Simulation summary

Task: estimate the PET-MAD-S 1.6+D3(BJ) (machine-learned potential) result for rhombohedral indium gallium selenide (InGaSe2) in R3m.
Answer: bulk modulus 31 GPa

Q: What does PW91 give for the (110) surface of Al2PAs in Pmn21 (13.6 Å film)?
A: The ionization energy is 5.51 eV.

Q: What does PBE give for orthorhombic Zn2SSe(010) surface in Pmc2_1 (6.8 Å film)?
A: The electron affinity is 3.83 eV.

Q: What does PBEsol give for monoclinic tin silicide (SnSi2) in C2/m?
A: The density of states within about 0.4 eV of the Fermi level is 0.156 states/eV per atom.

Q: What does PBE give for a slab cut parallel to the (110) plane of cobalt aluminide (about 10 Å thick, with Pt for the outermost Al)?
A: The mean distance to the nearest neighbour is 2.464 Å, the height between the outermost atoms is 8.254 Å and the distance from a replaced site to the nearest atom of the rest of the film is 2.469 Å.

Task: estimate the PBEsol result for the (100) surface plane of orthorhombic cobalt nickel silicide (Co2NiSi6) in Immm (7.5 Å film).
Answer: mean distance to the nearest neighbour 2.299 Å, distance between the film's outermost nuclei 5.794 Å and shortest distance between two atoms 2.272 Å

Task: estimate the PBE result for orthorhombic Ti-Mo compound TiMo(100) surface in Cmmm (6.4 Å film).
Answer: mean distance to the nearest neighbour 2.586 Å, distance between the film's outermost nuclei 4.677 Å and shortest distance between two atoms 2.581 Å

Task: estimate the rev-vdW-DF2 result for a sheet of InGa2Se3 in Cm (1 layer).
Answer: computed smallest direct gap 1.722 eV

Task: estimate the MACE-MPA-0 (machine-learned potential) result for a neutral Co-on-Ge antisite (next to 3 Co and 6 Ti) in Ti3Co3Ge2Si in P3 (27-atom cell, from the pure elements).
Answer: formation energy 1.73 eV

Q: What does LDA give for trigonal CSi3 in P3 (remark: doubtful: it includes the strain energy of another functional's geometry)?
A: The formation energy is 0.17 eV/atom.

Q: What does PBEsol give for a nanosheet of molybdenum tungsten telluride (Mo3WTe8)?
A: The mean distance to the nearest neighbour is 2.705 Å, the height between the outermost atoms is 3.610 Å, the lattice constant a is 6.986 Å, the mean distance from Mo to its 6 nearest neighbours is 2.705 Å and the mean distance from W to its 6 nearest neighbours is 2.709 Å.

Q: What does LDA give for neutral copper at an interstitial site (Cu(i)) in monoclinic SiGe in C2/m (under -1% of biaxial strain in the (11-20) plane ({110} on the underlying cubic axes), 36-atom cell, Si-rich) (remark: doubtful)?
A: The formation energy is 1.55 eV.

Task: estimate the PBE result for hexagonal Cd-Pb compound CdPb(11-20) surface in P-6m2 (10.2 Å film).
Answer: work function 3.70 eV

Q: What does LDA give for a neutral missing cerium atom (v(Ce)) in tetragonal ceria in I4_1/amd (30-atom cell, Ce-rich)?
A: The formation energy is 17.30 eV.

Task: estimate the PBEsol result for orthorhombic SnSiO4(100) surface in Pmn2_1 (6.0 Å film) (remark: doubtful: the cells may differ in a second way, such as a distortion that only some of them made, so their differences needn't come from the stated change).
Answer: ionization energy 7.32 eV

Q: What does LDA (VWN) give for L12 PdPt3?
A: The density of states within about 0.2 eV of the Fermi level is 1.835 states/eV per atom and the mean Fermi velocity is 3.091 10⁵ m/s.

Task: estimate the PBEsol result for neutral boron at an interstitial site (B(i)) in monoclinic Cu-Al compound CuAl6 in C2/m (35-atom cell).
Answer: largest shift of a host atom 0.212 Å

Q: What does PBEsol give for a slab cut parallel to the (100) plane of tungsten molybdenum silicide (W2MoSi6) (about 12 Å thick ({112} on the underlying tetragonal axes), with Al for the outermost Si)?
A: The work function is 4.65 eV.

Q: What does r2SCAN+D3(BJ)-ATM give for N substituting for O (4-fold site) in Na4SeSO8 in F222 (1 in 16)?
A: The net spin moment of the cell is 1 μB and the largest spin moment on one atom is 0.557 μB.

Task: estimate the HSE06@PBE result for CdHgZnTe3 in Imm2.
Answer: computed band gap 0.84 eV

Task: estimate the r2SCAN result for the (010) surface of MgCd3S4 in P21/m (5.7 Å film).
Answer: work function 4.90 eV

Task: estimate the PBE result for orthorhombic tantalum niobium nitride (TaNb5N6) in Pmm2.
Answer: lattice constant a 2.958 Å, lattice constant b 8.657 Å and lattice constant c 5.124 Å

Q: What does PBEsol give for FeB-type hafnium monosilicide(001) surface in Pnma (7.8 Å film)?
A: The surface energy is 2.58 J/m2.

Q: What does SevenNet-0 (machine-learned potential) give for zinc-blende GaP in F-43m?
A: The shear modulus (Hill average) is 27.47 GPa, the Young's modulus (Hill average) is 73.01 GPa, the elastic constant C11 is 100.2 GPa, the elastic constant C12 is 56.59 GPa, the elastic constant C44 is 32.06 GPa and the Poisson's ratio (Hill average) is 0.329.
Experiment gives it a shear modulus of 56.5 GPa, a Young's modulus of 142.9 GPa (zincblende, isotropic polycrystal average), a C11 of 140.5 GPa (cubic), a C12 of 62.53 GPa (zincblende, single crystal, 300 K, n-type, 1-8e16 cm-3), a C44 of 70.5 GPa (single crystal, 298 K) and a Poisson's ratio of 0.31 (single crystal).

Q: What does PBE give for tetragonal GeAlAsSe in P4/mmm?
A: The computed band gap is 0.00 eV.

Q: What does SevenNet-0 (machine-learned potential) give for tetragonal rutile vanadium dioxide(001) surface (7.1 Å film)?
A: The surface energy is 1.22 J/m2.

Task: estimate the PBEsol+SOC result for a nanosheet of tungsten ditelluride.
Answer: computed band gap 0.90 eV

Q: What does SevenNet-0 (machine-learned potential) give for orthorhombic hafnium zirconium tin oxide (HfZrSn2O8) in P222?
A: The formation energy is -2.49 eV/atom.

Q: What does PBE give for a neutral missing antimony atom (v(Sb)) in a sheet of GeYSbTe4 (28-atom cell) (remark: doubtful)?
A: The work function is 5.14 eV.

Q: What does PBEsol give for fluorine at the oxygen position (F(O)) (site 1 of 4) in monoclinic zirconium titanate in C2/m (1 in 24)?
A: The lattice constant a is 10.83 Å, the lattice constant b is 3.905 Å, the lattice constant c is 7.820 Å, the mean distance from the doped site to its 3 nearest neighbours is 2.129 Å and the change in volume per atom is 0.615 %.

Task: estimate the PBE result for the (11-20) surface of CaZn2Sb2 in P-3m1 (9.0 Å film).
Answer: surface energy 0.43 J/m2

Task: estimate the MACE-MPA-0+D3(BJ) (machine-learned potential) result for a neutral indium-on-sulfur antisite defect (In(S)) in trigonal In4Se3S in P3m1 (32-atom cell, from the pure elements).
Answer: formation energy 2.26 eV